PBE0-D3(BJ) on r²SCAN+rVV10 geometries predicts that the reaction Ca-O + H2 → Ca-H + H-O of one molecule with one Ca-O bond in amorphous CaMgSi2O6 (at one 2.45 Å bond picked for a low product, with the attacked Ca bonded to 5 O, and the leaving O to 1 Si, 1 Mg and 1 Ca at angles of 98° and 137° to the bond) (remark: barely checked against measurements; a learned potential made the glass; other bonds change too; probably about 0.2 eV too low, to judge by coupled cluster on molecules; the search is unsure in glasses with a metal) has a barrier height ΔE‡ relative to the infinitely separated molecule and glass of 1.10 eV.

r²SCAN on r²SCAN+rVV10 geometries predicts that the reaction Si-O + H2S → Si-SH + H-O of one molecule with one Si-O bond in glassy phosphosilicate network of composition Si32P4O74 with 0.125 P atoms per Si (at a typical Si–O–Si linkage of 141°, breaking bond 1.62 Å, target Si bonded to 4 O, leaving O to 2 Si) (remark: barely checked against measurements; the glass is a bond-switching model; other bonds change too; probably about 0.2 eV too low, to judge by coupled cluster on molecules) has a barrier height ΔE‡ relative to the infinitely separated molecule and glass of 2.73 eV and an Ea (from the molecule's lowest state next to the bond) of 1.95 eV.

rev-vdW-DF2 on r²SCAN+rVV10 geometries predicts that the reaction Si-C + HCl → Si-Cl + H-C of one molecule with one Si-C bond in hydrogenated amorphous silicon carbon nitride (SiCN:H) with 21 at.% H (model composition Si46N32C26H28) (at one 1.96 Å bond picked for a low transition state and as typical, with the attacked Si bonded to 2 N and 2 C, and the leaving C to 1 H and 3 Si at angles of 106°, 114° and 120° to the bond) (remark: barely checked against measurements; the glass is a bond-switching model; this glass's gap and easiest reactions may be those of defects; probably about 0.2 eV too low, to judge by coupled cluster on molecules) has a barrier height ΔE‡ relative to the infinitely separated molecule and glass of 0.47 eV and an Ea (from the molecule's lowest state next to the bond) of 1.04 eV.

PBE0-D3(BJ) on r²SCAN+rVV10 geometries predicts that the reaction Ge-Ge + H2 → Ge-H + H-Ge of one molecule with one Ge-Ge bond in non-crystalline GeSe (breaking one 2.65 Å bond picked to give a low-energy transition state, where the target Ge bonds to 2 Se and 2 Ge and the outgoing Ge to 2 Se and 2 Ge, making angles of 92°, 114° and 116° with the bond being broken) (remark: barely checked against measurements; a learned potential made the glass; probably about 0.2 eV too low, to judge by coupled cluster on molecules) has a barrier height ΔE‡ relative to the infinitely separated molecule and glass of 1.09 eV and an Ea (from the molecule's lowest state next to the bond) of 0.96 eV.

RPBE//r²SCAN+rVV10 gives the etch step (*Si)2SnCl2 + Cl(g) → (*Si)SnCl3 + *Si• (Cl• breaking the Sn-Si back bond, from the Sn side; once the site has reacted with 1 Cl2; Sn in place of the reacting Si atom) on Si(100)-(2×1), with one Cl on each dimer atom (1.18 nm² cell) (remark: r2SCAN+rVV10 missed its lab check on barriers; a structure isn't fully relaxed; includes the strain of a crowded layer; its electronic state is in doubt; semilocal DFT tends to lower or remove radicals' barriers; without the halogen atom's spin-orbit coupling) a TS energy relative to separated reactants of -0.01 eV.

r²SCAN+rVV10 predicts that the reaction La-O + NH3 → La-NH2 + H-O of one molecule with one La-O bond in amorphous La2O3 (at one 2.36 Å bond picked as typical, with the attacked La bonded to 6 O, and the leaving O to 4 La at angles of 100°, 120° and 133° to the bond) (remark: barely checked against measurements; a learned potential made the glass; other bonds change too; probably about 0.2 eV too low, to judge by coupled cluster on molecules; the search is unsure in glasses with a metal; the attacked bond doesn't fully break; a higher saddle may lie on the way) has a barrier height ΔE‡ relative to the infinitely separated molecule and glass of 0.99 eV.

r²SCAN+rVV10 gives the reaction O-AlMeCl* + OH → O-AlCl(OH)* + Me (ligand's substitution by a radical; following O-H* + AlMe2Cl → O-AlMeCl* + CH4; the grafted Al is bonded to one O and one OH of the surface) on α-cristobalite SiO2(101) with 4.9 single silanols per nm² (1.63 nm² cell) (remark: not checked against measurements; a barrierless path may exist; the saddle may be that of another motion) a transition state energy with respect to the isolated reactants of -1.46 eV and a reverse barrier from the adsorbed products of 0.68 eV.

RPBE//r²SCAN+rVV10 predicts that the etch step (*N)3SiF + HCl(g) → (*N)2SiClF + *NH (HCl breaking the Si-N back bond) on amorphous Si3N4 with 4.3 NH2 and 4.3 NH per nm² (at the Si that starts bonded to F at 1.60, N at 1.73, N at 1.76 and N at 1.78 Å, whose 1.73 Å bond breaks, 1.16 nm² cell) (remark: r2SCAN+rVV10 missed its lab check on barriers; a higher saddle may lie on the way; a lower path may exist; its edge-sharing tetrahedra may be unusually reactive; one patch of a glass that a learned potential made; one site of one small amorphous model; the surface is metastable, as it has a lower form) has a barrier height relative to the separated reactants of 0.97 eV.

rev-vdW-DF2 on r²SCAN+rVV10 geometries predicts that the reaction Se-Se + CH3OH → Se-OCH3 + H-Se of one molecule with one Se-Se bond in non-crystalline GeSe2 (at one 2.36 Å bond picked for a low transition state, with the attacked Se bonded to 1 Ge and 1 Se, and the leaving Se to 1 Se and 1 Ge at an angle of 101° to the bond) (remark: barely checked against measurements; a learned potential made the glass; probably about 0.2 eV too low, to judge by coupled cluster on molecules; a higher saddle may lie on the way) has a barrier height ΔE‡ relative to the infinitely separated molecule and glass of 1.24 eV and an Ea (from the molecule's lowest state next to the bond) of 1.57 eV.

r²SCAN+rVV10 gives the reaction Sn-O + HBr → Sn-Br + H-O of one molecule with one Sn-O bond in amorphous SnO2 (at one 2.05 Å bond picked as typical, with the attacked Sn bonded to 6 O, and the leaving O to 3 Sn at angles of 102° and 130° to the bond) (remark: barely checked against measurements; a learned potential made the glass; other bonds change too; probably about 0.2 eV too low, to judge by coupled cluster on molecules; the search is unsure in glasses with a metal; includes a lasting rearrangement of the glass) a barrier height ΔE‡ relative to the infinitely separated molecule and glass of 4.93 eV.

PBE0-D3(BJ) on r²SCAN+rVV10 geometries gives the reaction Si-N + H2S → Si-SH + H-N of one molecule with one Si-N bond in non-crystalline Si2N2O (at one 1.87 Å Si–N bond chosen for both a low-energy transition state and a low-energy product, with the attacked Si bonded to 1 O and 3 N and the leaving N bonded to 3 Si at 89° and 153° to the bond) (remark: barely checked against measurements; a learned potential made the glass; probably about 0.2 eV too low, to judge by coupled cluster on molecules; a higher saddle may lie on the way) a barrier height ΔE‡ relative to the infinitely separated molecule and glass of 1.25 eV and an Ea (from the molecule's lowest state next to the bond) of 1.08 eV.

PBE0-D3(BJ) on r²SCAN+rVV10 geometries predicts that the reaction Ge-S + HCl → Ge-Cl + H-S of one molecule with one Ge-S bond in non-crystalline GeS2 (at a typical Ge–S–Ge linkage of 82°, breaking bond 2.27 Å, target Ge bonded to 4 S, leaving S to 2 Ge) (remark: barely checked against measurements; a learned potential made the glass; probably about 0.2 eV too low, to judge by coupled cluster on molecules; a higher saddle may lie on the way) has a barrier height ΔE‡ relative to the infinitely separated molecule and glass of 0.94 eV and an Ea (from the molecule's lowest state next to the bond) of 1.34 eV.

r²SCAN+rVV10 gives the reaction Si-Si + NH3 → Si-NH2 + H-Si of one molecule with one Si-Si bond in x = 1.75 composition of a-SiOₓ modeled by Si40O70 (at a 2.35 Å bond chosen as representative, where the Si under attack is bound to 3 O and 1 Si and the departing Si to 3 O and 1 Si, the latter's back bonds at 102°, 103° and 132° to the bond) (remark: barely checked against measurements; the glass is a bond-switching model; other bonds change too; probably about 0.2 eV too low, to judge by coupled cluster on molecules) a barrier height ΔE‡ relative to the infinitely separated molecule and glass of 2.36 eV and an Ea (from the molecule's lowest state next to the bond) of 2.94 eV.

r²SCAN+rVV10 predicts that the reaction Al-O + H2 → Al-H + H-O of one molecule with one Al-O bond in non-crystalline HfAl2O5 (representative scissile bond of 1.82 Å, attacked Al center 5-fold coordinated by O, departing O 3-fold by Al, angled 98° and 132° from that bond) (remark: barely checked against measurements; a learned potential made the glass; other bonds change too; probably about 0.2 eV too low, to judge by coupled cluster on molecules; the search is unsure in glasses with a metal; the attacked bond doesn't fully break) has a barrier height ΔE‡ relative to the infinitely separated molecule and glass of 2.58 eV and an Ea (from the molecule's lowest state next to the bond) of 1.44 eV.

PBE0-D3(BJ) on r²SCAN+rVV10 geometries gives the reaction Si-OH + CH3OH → Si-OCH3 + H2O of one molecule with one Si-OH bond in amorphous SiO2 containing one OH for every six silicon atoms (simulated as Si36O75H6) (scissile bond 1.61 Å, one site picked for a low-lying TS, Si reaction center bound to 4 O, departing O bound to 1 H and 1 Si at 121° from the scissile bond) (remark: barely checked against measurements; the glass is a bond-switching model; probably about 0.2 eV too low, to judge by coupled cluster on molecules; the highest of 2 saddles; includes a lasting rearrangement of the glass) a barrier height ΔE‡ relative to the infinitely separated molecule and glass of 0.73 eV.

rev-vdW-DF2 on r²SCAN+rVV10 geometries predicts that the reaction Zr-O + NH3 → Zr-NH2 + H-O of one molecule with one Zr-O bond in non-crystalline Zr2Al2O7 (single Zr–O bond (2.03 Å) chosen for low TS and product energies, attacked Zr with 7 O neighbours, leaving O with 1 Al and 2 Zr neighbours at angles of 104° and 129° to the bond) (remark: barely checked against measurements; a learned potential made the glass; other bonds change too; probably about 0.2 eV too low, to judge by coupled cluster on molecules; the search is unsure in glasses with a metal; the attacked bond doesn't fully break) has a barrier height ΔE‡ relative to the infinitely separated molecule and glass of 1.28 eV.

r²SCAN+rVV10 gives the reaction W-O + HF → W-F + H-O of one molecule with one W-O bond in non-crystalline WO3 (arithmetic mean across 3 typical bonds) (remark: barely checked against measurements; a learned potential made the glass; its cells are open ones, with large voids; probably about 0.2 eV too low, to judge by coupled cluster on molecules; the search is unsure in glasses with a metal; at some sites the attacked bond doesn't fully break) a barrier height ΔE‡ relative to the infinitely separated molecule and glass of 0.52 eV.

PBE0-D3(BJ) on r²SCAN+rVV10 geometries predicts that the reaction Zn-O + H2 → Zn-H + H-O of one molecule with one Zn-O bond in amorphous ZnSnO3 (at one 2.07 Å bond picked for a low transition state, with the attacked Zn bonded to 4 O, and the leaving O to 3 Zn and 1 Sn at angles of 97°, 111° and 125° to the bond) (remark: barely checked against measurements; a learned potential made the glass; probably about 0.2 eV too low, to judge by coupled cluster on molecules; the search is unsure in glasses with a metal; reducing the cations instead may be far more favourable; includes a lasting rearrangement of the glass) has a barrier height ΔE‡ relative to the infinitely separated molecule and glass of 0.74 eV.

HSE06-D3(BJ)//r²SCAN+rVV10 with a CCSD(T) cluster correction predicts that the etch step (*Ge)2(*GeH)Ge(OH) + HBr(g) → (*Ge)2(*GeH)GeBr + H2O(g) (HBr replacing OH) on Ge(100)-(2×1), with one OH and one H on each dimer, and every OH on the same side of the row (at the Ge that starts bonded to O at 1.80, Ge at 2.44, Ge at 2.45 and Ge at 2.52 Å, whose 1.80 Å bond breaks, 1.28 nm² cell) (remark: r2SCAN+rVV10 missed its lab check on barriers; a higher saddle may lie on the way; the saddle covers only a later part of the step) has a barrier height relative to the separated reactants of -0.54 eV and an overall activation barrier including desorption (largest uphill energy difference from any state to a later one) of 0.54 eV.

rev-vdW-DF2 on r²SCAN+rVV10 geometries predicts that the reaction Si-CH3 + H2S → Si-SH + CH4 of one molecule with one Si-CH3 bond in carbon-doped oxide (SiCOH) with one CH3 for every three Si (amorphous Si30C10O55H30 model) (arithmetic mean across 3 typical bonds) (remark: barely checked against measurements; the glass is a bond-switching model; probably about 0.2 eV too low, to judge by coupled cluster on molecules; at some sites the saddle has a second imaginary mode) has a barrier height ΔE‡ relative to the infinitely separated molecule and glass of 2.37 eV and an Ea (from the molecule's lowest state next to the bond) of 2.77 eV.

r²SCAN on r²SCAN+rVV10 geometries predicts that the reaction Se-Se + H2 → Se-H + H-Se of one molecule with one Se-Se bond in amorphous As2Se3 (at one 2.37 Å bond picked for a low product, with the attacked Se bonded to 1 Se and 1 As, and the leaving Se to 1 Se and 1 As at an angle of 97° to the bond) (remark: barely checked against measurements; a learned potential made the glass; other bonds change too; probably about 0.2 eV too low, to judge by coupled cluster on molecules) has a barrier height ΔE‡ relative to the infinitely separated molecule and glass of 1.93 eV and an Ea (from the molecule's lowest state next to the bond) of 1.62 eV.

rev-vdW-DF2 on r²SCAN+rVV10 geometries predicts that the reaction Ti-O + H2 → Ti-H + H-O of one molecule with one Ti-O bond in amorphous SrTiO3 (at one 1.98 Å bond picked for a low transition state, with the attacked Ti bonded to 5 O, and the leaving O to 3 Ti and 1 Sr at angles of 96°, 107° and 156° to the bond) (remark: barely checked against measurements; a learned potential made the glass; other bonds change too; probably about 0.2 eV too low, to judge by coupled cluster on molecules; the search is unsure in glasses with a metal; reducing the cations instead may be far more favourable; the attacked bond doesn't fully break) has a barrier height ΔE‡ relative to the infinitely separated molecule and glass of 0.85 eV.

r²SCAN on r²SCAN+rVV10 geometries predicts that the reaction Si-N + HCl → Si-Cl + H-N of one molecule with one Si-N bond in Si52N56H16 model of Si-rich a-SiN:H with 13% hydrogen content (arithmetic mean across 3 typical bonds) (remark: barely checked against measurements; the glass is a bond-switching model; probably about 0.2 eV too low, to judge by coupled cluster on molecules; many such bonds gave no path; at some sites the attacked bond doesn't fully break; at some sites a higher saddle may lie on the way) has a barrier height ΔE‡ relative to the infinitely separated molecule and glass of 2.14 eV and an Ea (from the molecule's lowest state next to the bond) of 1.58 eV.

r²SCAN on r²SCAN+rVV10 geometries predicts that the reaction Nb-O + NH3 → Nb-NH2 + H-O of one molecule with one Nb-O bond in non-crystalline Nb2O5 (lowest among the bonds of this kind examined) (remark: barely checked against measurements; a learned potential made the glass; probably about 0.2 eV too low, to judge by coupled cluster on molecules; the search is unsure in glasses with a metal) has a barrier height ΔE‡ relative to the infinitely separated molecule and glass of 0.07 eV.